Calculated properties

[r2SCAN] Zr4CoAl [I422]: g(EF) = 0.94 per eV per atom